Computed values

r2SCAN meta-GGA run on Th6AsP2S3 [#12] finished: lightness in the CIE L*a*b* color space = 74, CIELAB red-green coordinate a* = 7, b* = 47, CIE 1976 a,b chroma = 48
r2SCAN meta-GGA run on WCo [#194] finished: lightness in the CIE L*a*b* color space = 80, CIELAB red-green coordinate a* = 1, b* = -1, CIE 1976 a,b chroma = 2
r2SCAN meta-GGA run on La2Pd4Ga5 [#69] finished: lightness in the CIE L*a*b* color space = 77, CIELAB red-green coordinate a* = 0.00, b* = 7, CIE 1976 a,b chroma = 7
r2SCAN meta-GGA run on ScRhSn4 [#140] finished: lightness in the CIE L*a*b* color space = 79, CIELAB red-green coordinate a* = 0.00, b* = 4, CIE 1976 a,b chroma = 4
r2SCAN meta-GGA run on Ca3Al2 [C2/c] finished: lightness in the CIE L*a*b* color space = 83, CIELAB red-green coordinate a* = 0.00, b* = 4, CIE 1976 a,b chroma = 4
r2SCAN+rVV10 run on CaZn3Sb3 [#176] finished: lightness in the CIE L*a*b* color space = 67, CIELAB red-green coordinate a* = -3, b* = -7, CIE 1976 a,b chroma = 8
r2SCAN meta-GGA run on YHfSn [#129] finished: lightness in the CIE L*a*b* color space = 75, CIELAB red-green coordinate a* = 0.00, b* = 1, CIE 1976 a,b chroma = 1
r2SCAN meta-GGA run on Pd8GaAl2 [#71] finished: lightness in the CIE L*a*b* color space = 83, CIELAB red-green coordinate a* = -1, b* = 2, CIE 1976 a,b chroma = 2
r2SCAN meta-GGA run on Rh4Sn5 [Fmmm] finished: lightness in the CIE L*a*b* color space = 80, CIELAB red-green coordinate a* = 0.00, b* = 6, CIE 1976 a,b chroma = 6
r2SCAN meta-GGA run on Ca3Ni4Ge4 [#217] finished: lightness in the CIE L*a*b* color space = 76, CIELAB red-green coordinate a* = 3, b* = 8, CIE 1976 a,b chroma = 8
r2SCAN meta-GGA run on KPtSn3 [#107] finished: lightness in the CIE L*a*b* color space = 76, CIELAB red-green coordinate a* = 7, b* = 0.00, CIE 1976 a,b chroma = 7
r2SCAN meta-GGA run on Mn4ZnSiC2 [#187] finished: lightness in the CIE L*a*b* color space = 79, CIELAB red-green coordinate a* = -3, b* = 6, CIE 1976 a,b chroma = 6